Within ωB97M-V//r2SCAN+rVV10, the reaction O-Hf(NEtMe)3* + N2H4 → O-Hf(NEtMe)2(NHNH2)* + HNEtMe (co-reactant's ligand exchange; following O-H* + Hf(NEtMe)4 → O-Hf(NEtMe)3* + HNEtMe; the grafted Hf is bonded to one O and one OH of the surface) on OH-terminated α-cristobalite SiO2(101), 4.9 single SiOH/nm² (1.63 nm² cell) (remark: not checked against measurements) is found to have an adsorption energy of the reactant before it reacts (negative values mean binding) of -1.00 eV and an E(separated products, best site found) − E(separated reactants) of -0.24 eV.

Within r2SCAN+rVV10, the etch step F2(g) → F (on a further Si and a further Si) + F (on the site's own Si), with the surface's Si-Si parted (the first reaction of F2 near the Si-Ge back bond of (*Ge)2SiF2; once the site has reacted with 1 F2; Ge in place of three of the site's Si neighbours) on Si(100) 2×1 with both atoms of every dimer bearing one F (1.18 nm² cell) (remark: not checked against measurements) is found to have a ΔE_ads before reaction (negative if bound) of -0.18 eV and a reaction energy ΔEr from the isolated reactants to the product of -6.21 eV.